Ti4NbB6 [Cmmm] | r²SCAN | real part of the dielectric constant at a wavelength of 633 nm 3.9 | dielectric loss factor ε″ at 633 nm wavelength 20
ordered Sr0.5Ca0.5Bi [P4/mmm] | r²SCAN+rVV10 | real part of the dielectric constant at a wavelength of 633 nm -0.71 | dielectric loss factor ε″ at 633 nm wavelength 4.5
Tb5Si3B [P63/mcm] | r²SCAN | real part of the dielectric constant at a wavelength of 633 nm 3.2 | dielectric loss factor ε″ at 633 nm wavelength 15
Hf3RuAl3Si2 [P-62m] | r²SCAN | real part of the dielectric constant at a wavelength of 633 nm 7.5 | dielectric loss factor ε″ at 633 nm wavelength 27
Ba2PtAu2 [C2/m] | r²SCAN | real part of the dielectric constant at a wavelength of 633 nm 3.5 | dielectric loss factor ε″ at 633 nm wavelength 11
PtAgAu4 [Cmc21] | r²SCAN | real part of the dielectric constant at a wavelength of 633 nm -9.9 | dielectric loss factor ε″ at 633 nm wavelength 14
Ag4ZnSn [P4/mmm] | r²SCAN | real part of the dielectric constant at a wavelength of 633 nm -25 | dielectric loss factor ε″ at 633 nm wavelength 18
AgCu2TiS4 [I-42m] | r²SCAN | real part of the dielectric constant at a wavelength of 633 nm 11 | dielectric loss factor ε″ at 633 nm wavelength 7.0
Ag5Ga4 [I4/mmm] | r²SCAN | real part of the dielectric constant at a wavelength of 633 nm -30 | dielectric loss factor ε″ at 633 nm wavelength 19
TiNb2 [I4/mmm] | r²SCAN | real part of the dielectric constant at a wavelength of 633 nm -6.6 | dielectric loss factor ε″ at 633 nm wavelength 17
SrNiSi2 [R-3m] | r²SCAN | real part of the dielectric constant at a wavelength of 633 nm 1.6 | dielectric loss factor ε″ at 633 nm wavelength 9.7
Mg2Rh3In [Cmmm] | r²SCAN | real part of the dielectric constant at a wavelength of 633 nm -4.0 | dielectric loss factor ε″ at 633 nm wavelength 16
TiNi2Rh [P4/mmm] | r²SCAN | real part of the dielectric constant at a wavelength of 633 nm 14 | dielectric loss factor ε″ at 633 nm wavelength 57
FeRuIrSi [F-43m] | r²SCAN | real part of the dielectric constant at a wavelength of 633 nm 19 | dielectric loss factor ε″ at 633 nm wavelength 21
CaY2MgO [P4/mmm] | r²SCAN | real part of the dielectric constant at a wavelength of 633 nm 3.5 | dielectric loss factor ε″ at 633 nm wavelength 17
CuPt3O6 [Cmmm] | r²SCAN+U | real part of the dielectric constant at a wavelength of 633 nm 12 | dielectric loss factor ε″ at 633 nm wavelength 8.7